At the DD-r²SCANH level, C14H8Se2 (No. 14) shows a theoretical E_g (direct) of 4.208 eV.